{"compound": "SiHCl₃(ad) → SiHCl₂(ad) + Cl(ad) on NiSi(111) (Ni/Si-terminated) with dmap precoverage 1.9 nm⁻²", "system": "1.54 nm² cell, dmap: 1-dimethylamino-2-propoxide", "method": "optB88-vdW//rev-vdW-DF2", "remark": "the same calculation in rev-vdW-DF2 missed its lab check on clean surfaces' barriers; the layer has a lower arrangement that the search missed; any barrier to entering the layer is left out; the saddle is mainly another motion than the bond's breaking", "E_TS relative to the gas-phase reactant [eV]": -0.15}
{"compound": "the reaction CH3CH(CH3)OH* → CH3CH(CH3)O* + H* on Rh(111) precovered with 3.0 PF3 per nm²", "system": "1.01 nm² cell", "method": "r2SCAN+rVV10//rev-vdW-DF2", "remark": "the same calculation in rev-vdW-DF2 missed its lab check on clean surfaces' barriers; any barrier to entering the layer is left out; the slab's lower magnetic state isn't used", "E_TS relative to the gas-phase reactant [eV]": -0.27}
{"compound": "the reaction N2H4* → 2 NH2* on Ir(111) precovered with 3.1 acac per nm²", "system": "1.61 nm² cell, acac: acetylacetonate", "method": "RPBE//rev-vdW-DF2", "remark": "the layer has a lower arrangement that the search missed; the search may have missed a lower arrangement of the layer; any barrier to entering the layer is left out", "E_TS relative to the gas-phase reactant [eV]": 0.84}
{"compound": "the reaction Ni(Me-amd)2* → Ni(Me-amd)* + Me-amd* on Al/Ni-terminated NiAl(110) precovered with 21.9 Ni per nm²", "system": "1.64 nm² cell, Me-amd: N,N'-dimethylacetamidinate", "method": "r2SCAN+rVV10//rev-vdW-DF2", "remark": "the same calculation in rev-vdW-DF2 missed its lab check on clean surfaces' barriers; may include the slab's own magnetism; DFT didn't follow the whole path", "E_TS relative to the gas-phase reactant [eV]": -4.78}
{"compound": "the reaction Ru(PhEt)(chd)* → Ru(chd)* + PhEt* on Ru(0001) precovered with 3.8 NH per nm²", "system": "1.59 nm² cell, PhEt: ethylbenzene, chd: 1,3-cyclohexadiene", "method": "rev-vdW-DF2", "remark": "this method missed its lab check on clean surfaces' barriers; any barrier to entering the layer is left out", "E_TS relative to the gas-phase reactant [eV]": -0.16}
{"compound": "reaction Si₃H₈* → SiH₃SiH₂* + SiH₃* on Si-terminated tetragonal WSi₂(112) precovered with 6.4 Br per nm²", "system": "slab area 1.24 × 10⁻¹⁴ cm² per cell", "method": "rev-vdW-DF2", "remark": "this method missed its lab check on clean surfaces' barriers; the layer has a lower arrangement that the search missed; the surface itself rearranges; the layer rearranges into a higher form than its reference, and a lower one may exist; DFT didn't follow the whole path", "E_TS relative to the gas-phase reactant [eV]": 1.22, "E_TS(covered) − E_TS(clean), both relative to the gas phase [eV]": 1.26}
{"compound": "decomposition of SiCl₂* to SiCl* + Cl* over silicon-terminated CoSi₂(111) with preadsorbed oxygen (10.8 atoms/nm²)", "system": "slab area 1.12 × 10⁻¹⁴ cm² per cell", "method": "RPBE//rev-vdW-DF2", "remark": "the layer has a lower arrangement that the search missed; the surface itself rearranges; the layer rearranges into a lower form than its reference; may include a further rebuilding of the surface; only an estimate, as no saddle converged", "E_TS relative to the gas-phase reactant [eV]": -0.33, "E_TS(covered) − E_TS(clean), both relative to the gas phase [eV]": 0.50}
{"compound": "SiH₃CH₃* → CH₃* + SiH₃* on tetragonal MoSi₂(112) (Si-terminated) with 9.7 CO/nm² preadsorbed", "system": "slab area 1.24 × 10⁻¹⁴ cm² per cell", "method": "optB88-vdW//rev-vdW-DF2", "remark": "the same calculation in rev-vdW-DF2 missed its lab check on clean surfaces' barriers; the layer has a lower arrangement that the search missed; the barrier may be too high, as the path starts above the reactants' lowest state; the surface itself rearranges; counts from the reactant's rearranged layer; the top may be too high, as its layer is in a higher form than the reactant's; may include a further rebuilding of the surface; only an estimate, as no saddle converged", "E_TS relative to the gas-phase reactant [eV]": 1.85}
{"compound": "reaction AlH3(N(CH3)3)* → AlH3* + N(CH3)3* on Al-terminated RuAl(100) precovered with 2.5 (EtCp) per nm²", "system": "slab area 1.61 × 10⁻¹⁴ cm² per cell", "method": "rev-vdW-DF2", "remark": "this method missed its lab check on clean surfaces' barriers; the barrier may be too high, as the path starts above the reactants' lowest state; the layer rearranges into a higher form than its reference, and a lower one may exist; the search may have missed a lower arrangement of the layer; any barrier to entering the layer is left out; only an estimate, as no saddle converged", "E_TS relative to the gas-phase reactant [eV]": -0.86}
{"compound": "reaction MoH2(EtCp)2* → MoH2(cyclo[C(CH2CH2)CHCHCHCH])(EtCp)* + H* on Mo(110) precovered with 9.1 H per nm²", "system": "slab area 1.75 × 10⁻¹⁴ cm² per cell", "method": "r2SCAN+rVV10//rev-vdW-DF2", "remark": "the same calculation in rev-vdW-DF2 missed its lab check on clean surfaces' barriers", "E_TS relative to the gas-phase reactant [eV]": -3.92, "E_TS(covered) − E_TS(clean), both relative to the gas phase [eV]": 0.59}
{"compound": "reaction Co(tmeda)Cl2* → Co(CH3N(CH3)CH2CHN(CH3)CH3)Cl2* + H* on Co(0001)", "system": "tmeda: tetramethylethylenediamine", "method": "optB88-vdW//rev-vdW-DF2", "remark": "the same calculation in rev-vdW-DF2 missed its lab check; the barrier may be far too high, as the path may not begin at the reactant's lowest pose; it probably has a faster way to split; further bonds break past the saddle", "E_TS relative to the gas-phase reactant [eV]": -0.34}
{"compound": "Si₂H₆(ads) → SiH₃SiH₂(ads) + H(ads) on Me-amd-precovered (3.2 nm⁻²) Co/Si-terminated CoSi(100)", "system": "1.56 nm² cell, Me-amd: N,N'-dimethylacetamidinate", "method": "optB88-vdW//rev-vdW-DF2", "remark": "the same calculation in rev-vdW-DF2 missed its lab check on clean surfaces' barriers; the layer has a lower arrangement that the search missed", "E_TS relative to the gas-phase reactant [eV]": -0.68}
{"compound": "cyclo[CH(SiCl₃)CHCHCHCH]* decomposition to (Cp)* and SiCl₃* over Si-terminated HfSi(210) (indexed with b < c < a)", "method": "RPBE//rev-vdW-DF2", "E_TS relative to the gas-phase reactant [eV]": 0.88}
{"compound": "the reaction Cu(hfac)(cod)* → Cu(cyclo[CCH2CH2CHCHCH2CH2CH])(hfac)* + H* on Al-terminated θ-CuAl2(001)", "system": "cod: 1,5-cyclooctadiene, hfac: hexafluoroacetylacetonate", "method": "r2SCAN+rVV10//rev-vdW-DF2", "remark": "the same calculation in rev-vdW-DF2 missed its lab check; a lower path, on which other bonds change too, may exist; it probably has a faster way to split", "E_TS relative to the gas-phase reactant [eV]": -1.81}
{"compound": "decomposition of SiH₂I₂* to SiHI₂* + H* over silicon-terminated NbSi₂(101̄2) with preadsorbed chlorine (9.1 atoms/nm²)", "system": "slab area 1.53 × 10⁻¹⁴ cm² per cell", "method": "rev-vdW-DF2", "remark": "this method missed its lab check on clean surfaces' barriers; the layer has a lower arrangement that the search missed; the surface itself rearranges; counts from the reactant's rearranged layer; the top may be too high, as its layer is in a higher form than the reactant's; the search may have missed a lower arrangement of the layer; may include a further rebuilding of the surface", "E_TS relative to the gas-phase reactant [eV]": 1.48}
{"compound": "reaction SiH₃Cl* → SiH₂Cl* + H* on Si-terminated IrSi(011) (axes b < a < c) precovered with 8.9 Cl per nm²", "system": "slab area 1.57 × 10⁻¹⁴ cm² per cell", "method": "optB88-vdW//rev-vdW-DF2", "remark": "the same calculation in rev-vdW-DF2 missed its lab check on clean surfaces' barriers; the saddle has no imaginary mode on a rigid slab; any barrier to entering the layer is left out; DFT didn't follow the whole path", "E_TS relative to the gas-phase reactant [eV]": 0.20}